First-principles data

Task: estimate the HSE06 result for Hf on Al's site next to a vacancy of Al in wurtzite AlN (P63mc) (charge -1, spin 1/2, about C1 symmetry, nucleus: N with 4 Al at 1.88 to 1.90 Å, 2.89 Å from the atom with the most spin).
Answer: isotropic ¹⁴N hyperfine coupling a 4.21 MHz, axial ¹⁴N hyperfine coupling b (A∥ = a + 2b) 1.94 MHz, quadrupole coupling eQVzz/h of ¹⁴N -0.05 MHz, net spin on the atom (in its Voronoi cell) 0.033 electrons, net s spin on the atom (in its PAW sphere) 0.002 electrons and net p spin on the atom (in its PAW sphere) 0.024 electrons